Calculated properties

WMoSi4 (P2), Ge substituting for Si (site 4 of 8), 1 in 24 by rev-vdW-DF2 (remark: doubtful: it includes the strain energy of another functional's geometry) => ΔE_sub 0.83 eV
SnGe4SeTe4 (R3m), (11-20) face, 8.4 Å thick film by TPSS => CBM depth below vacuum 4.00 eV
Hf2TiS3Se3 (Cm), 2D sheet, 2L by DFT-LDA => ionisation energy 5.81 eV
rubidium copper selenide (Rb5CuSe3) (P31m), Se-site Sb (Sb_Se), 1 out of 9 by r2SCAN meta-GGA => ΔE_sub 2.33 eV
intermetallic Li2RhGa (F-43m), (110) face, 4.2 Å thick film by DFT (PBE) (remark: doubtful: it includes the strain energy of another functional's geometry) => surface energy σ 0.93 J/m²
orthorhombic MgGeN2, neutral vacancy on the N sublattice (V_N) (site 2 of 2), 32-atom simulation cell by DFT-LDA => total spin magnetic moment of the cell 1 Bohr magnetons, highest spin magnetic moment among all atomic sites 0.305 Bohr magnetons
magnesium zinc chloride (MgZnCl4) (C2/m), 2D sheet, 4L by PBE+D3(BJ) => CBM depth below vacuum 3.43 eV
strontium silver arsenide (SrAgAs) (P63/mmc) by r2SCAN meta-GGA => formation enthalpy -0.93 eV/atom
CsCl-type IrGa (Pm-3m), (110) face, 6.5 Å thick film by PET-OMat-S (machine-learned potential) => surface energy σ 1.19 J/m²
LaCuOS (P4/nmm), S-site Cl (Cl_S), 1 out of 8 by DFT (PBEsol) => ΔE_sub 1.05 eV
Ru3Ga (I4/mmm), (100) surface, 7.4 Å film by r2SCAN meta-GGA => WF 4.83 eV
intermetallic PtCuAl2 (P21) by DFT (PBEsol) => minimum nearest-neighbour distance 2.519 angstrom